When the Hf_Al–Hᵢ center in corundum (Al₂O₃) (μ_tot(q = +1) = 1 μB, μ_tot(q = 0) = 0 μB) is calculated with HISS (remark: one charge is never the lowest (negative U)), the mass-weighted structural difference ΔQ = (Σ mi ΔR_i²)^½ between charge states +1 and 0 is 2.32 amu^½ Å and the max. atomic displacement, +1/0 is 0.23 Å.